- C8HS (P1): HSE calculated E_gap 0.1 eV